r2SCAN+rVV10 run on cubic Br₁₅RuZr₆ in Im3̄m finished: m(Zr) = 0.07 Bohr magnetons, m(Ru) = -0.06 Bohr magnetons
r2SCAN+rVV10 run on monoclinic AuF₆Ru in C2/m finished: n-type DOS effective mass = 11 m_e, conduction band effective density of states Nc at room temperature = 9.2e+20 cm⁻³, energy separation to the next conduction band of the same spin = 0.04 eV, hole mass = 2.3 m_e, valence-band density-of-states effective mass = 4.0 m_e, valence-band effective DOS at room temperature = 2e+20 cm⁻³
r2SCAN+rVV10 run on triclinic C₂₈H₂₄N₂S₂ in P1̄ finished: mean atomic volume = 9.8 Å^3/atom
r2SCAN run on monoclinic Pd₂PtTe₄ in C2/m finished: worst-axis resistivity scaling figure of merit ρ0 × λ = 21.5 ×10⁻¹⁶ Ω m²
r2SCAN run on Mn2NiRh5B2 in P4/mbm finished: E_form = -0.40 eV per atom
r2SCAN run on orthorhombic FeIrSc in Imma finished: dNN(Fe–Fe) = 2.45 Å, nearest-neighbour bond length d(Fe–Ir) = 2.54 Å, nearest-neighbour bond length d(Sc–Fe) = 2.91 Å
r2SCAN run on Ti4Mo3Zn in Pmmm finished: stiffness matrix element C11 = 236 GPa, stiffness matrix element C12 = 120 GPa, stiffness matrix element C13 = 142 GPa, stiffness matrix element C22 = 213 GPa, stiffness matrix element C23 = 122 GPa, stiffness matrix element C33 = 232 GPa
r2SCAN run on monoclinic C₂KN₇O₂ in P2₁/c finished: dNN(N–N) = 1.13 Å, nearest-neighbour bond length d(O–N) = 1.23 Å, nearest-neighbour bond length d(C–N) = 1.33 Å, nearest-neighbour bond length d(K–O) = 2.83 Å